Calculated properties

At the HISS level, a (001)-oriented surface of Mg2YGa4 intermetallic (space group C2/c) (film thickness 8.7 Å) (remark: doubtful: it includes the strain energy of another functional's geometry) shows a surface energy of 0.96 J/m2.

According to GGA-PBEsol, a (110)-oriented surface of yttrium platinum silicide (Y3Pt2Si3) (space group Cmcm) (film thickness 7.8 Å) has a surface energy of 1.84 J/m2.